{"compound": "α-CaF2", "system": "interstitial germanium diffusion, path: the lowest for long-range travel, charge +2", "method": "HSE06", "remark": "depends on the cell's size; not checked against measurements", "diffusion energy barrier [eV]": 1.91, "migration volume (positive if pressure raises the barrier) [Å³]": 18.2, "dE_m/dε for in-plane biaxial strain, (001) plane (ε > 0 in tension, min. over orientations) [meV/%]": -178, "strain derivative of the migration barrier for biaxial strain in the (001) plane (tensile positive), maximum over orientations [meV/%]": -104, "minimum strain derivative of the migration barrier over orientations, uniaxial stress along [110] (tensile strain positive) [meV/%]": -111, "max. dE_m/dε over orientations (uniaxial stress ∥ [110], tensile ε > 0) [meV/%]": 57}
{"compound": "dissociation of adsorbed Ir(CH2CHCH2)3 into adsorbed Ir(CH2CHCH2)2(CH2CCH2) and H on O-precovered Ir(111) (5.0 O atoms per nm²)", "system": "slab area 1.61 × 10⁻¹⁴ cm² per cell", "method": "RPBE//rev-vdW-DF2", "remark": "any barrier to entering the layer is left out", "Ea,app (from the gas-phase reactant) [eV]": 0.77}
{"compound": "zinc-blende InSb", "space_group": "F-43m", "system": "potassium substituting for indium", "method": "DD-RSH-CAM", "remark": "a further charge may be stable; this method missed its lab check", "only stable charge state q [e]": 0.00}
{"compound": "unsupported (001) nanosheet comprising 6 cationic layers of antipolar Pbca-Hf0.5Zr0.5O2", "system": "indices on the 10.0×5.2×5.1 Å cell, Hf/Zr in alternate planes, no passivation, 2 La_Hf and 1 V_O per 53 Å² supercell, dopants in the top cation layer", "method": "PBEsol on r²SCAN+rVV10 geometries", "remark": "the same calculation in r2SCAN+rVV10 missed its lab check; the doped film is only metastable with the dopants in the middle", "segregation energy E_seg relative to the centre of the film (negative if favourable) [eV per La]": -1.166}
{"compound": "tetragonal SrTiO3", "space_group": "I4/mcm", "system": "F on O's site next to Mg on Ti's site, charge 0, spin 1/2, on the O site with 4 Sr and 2 Ti at a mean 2.49 Å, about C1 symmetry, nucleus: Mg with 5 O at 1.99 to 2.04 Å and 1 F at 2.02 Å, part of the defect, 2.04 Å from the atom with the most spin", "method": "DD-PBE0 on HSE06 geometries", "remark": "this charge is never the stable one; some of the distortion may be the host's own; the isotropic part lacks core polarization", "isotropic hyperfine constant a(²⁵Mg) [MHz]": 2.11, "b(²⁵Mg) = (A∥ − a)/2 [MHz]": -0.24}
{"compound": "monoclinic ZrO2", "space_group": "P21/c", "system": "Nb on Zr's site next to interstitial H, charge -1, spin 1/2, about C1 symmetry, nucleus: O with 2 Zr at 2.03 to 2.14 Å and 1 Nb at 2.08 Å, 2.08 Å from the atom with the most spin", "method": "HSE06", "isotropic ¹⁷O HFCC [MHz]": 4.16, "electron–nuclear dipolar coupling constant T for ¹⁷O (A∥ = A_iso + 2T) [MHz]": -3.54, "e²qQ/h for ¹⁷O [MHz]": -1.15, "quadrupole asymmetry parameter": 0.75, "∫(ρ↑ − ρ↓) dV over the atom's Voronoi cell [electrons]": 0.037, "site-projected net spin of s character (PAW sphere) [electrons]": -0.001}
{"compound": "the gas-phase ligand exchange SiH2I2 + BCl3 → SiHClI2 + BHCl2", "method": "transition-state theory with Eckart tunneling on CCSD(T)//ωB97X-D3(BJ)", "remark": "not checked against measurements; its basis overbinds saddles with such heavy atoms, so the barrier is probably too low", "log10 of the bimolecular rate constant in cm³/(molecule·s) at 100 °C (high-pressure limit)": -28.6, "log10 of the bimolecular rate constant in cm³/(molecule·s) at 200 °C (high-pressure limit)": -25.7, "log10 of the bimolecular rate constant in cm³/(molecule·s) at 300 °C (high-pressure limit)": -23.8, "log10 of the bimolecular rate constant in cm³/(molecule·s) at 400 °C (high-pressure limit)": -22.5}
{"compound": "reaction Co(iPr-dad)2* → Co(CH3CH(CH3)NCHCNCH(CH3)CH3)(iPr-dad)* + H* on Si-terminated CoSi2(111) precovered with 2.0 N(CH3)2 per nm²", "system": "1.49 nm² cell, iPr-dad: 1,4-diisopropyl-1,4-diazabutadiene", "method": "r²SCAN+rVV10//rev-vdW-DF2", "remark": "the same calculation in rev-vdW-DF2 missed its lab check on clean surfaces' barriers; the barrier may be too high, as the path starts above the reactants' lowest state; any barrier to entering the layer is left out", "Ea,app (from the gas-phase reactant) [eV]": -0.17}
{"compound": "reaction Rh(cod)(Cp)* → Rh(Cp)* + cod* on Rh(211)", "system": "cod: 1,5-cyclooctadiene", "method": "harmonic transition-state theory on RPBE//rev-vdW-DF2", "remark": "an adsorbate's ring lies on the surface, and has nearly left its metal; DFT didn't follow the whole path", "log₁₀(k_−1/s⁻¹), reverse step, per site with θ = 1 for each reacting adsorbate, T = 300 °C": -8.2}
{"compound": "HfSiO4", "space_group": "I41/amd", "system": "interstitial K, in the lowest form on its migration path", "method": "PBEsol", "remark": "not checked against measurements", "lowest principal value of the defect elastic dipole, q = +1, Fermi energy at the valence-band maximum (expansion positive) [eV]": 7.8, "intermediate principal value of the elastic dipole tensor (positive = expansive) for charge state +1, Fermi level at the VBM [eV]": 23.2, "largest eigenvalue of the defect force-dipole tensor at charge +1, with the Fermi level at the valence band edge (positive when the defect expands the lattice) [eV]": 24.8}
{"compound": "first intermediate in the aqueous cleavage of the Si-Si bond of SiH(OH)-Si on an edge of a ten-atom cage cut from silicon and capped with H, as on a (100) face (a cluster model of silicon) by water (helped by H3PO4)", "system": "3 further explicit waters, etchant at 1 mol/L, associative path; at this point: adduct", "method": "ωB97M-V/SMD//B3LYP-D4", "Wiberg bond index of the Si–Si bond to the leaving group": 0.75, "partial charge on the central Si from IAO population analysis [e]": 0.91, "IAO charge q(Si) of the leaving atom [e]": -0.14}
{"compound": "ordered Ga0.875Al0.125As", "space_group": "F-43m", "system": "gold interstitial, alloy with an ordered atomic arrangement", "method": "r2SCAN", "nearest-neighbor Au-Ga distance (charge state +1) [Å]": 2.44, "nearest-neighbor Au-As distance (charge state -1) [Å]": 2.39}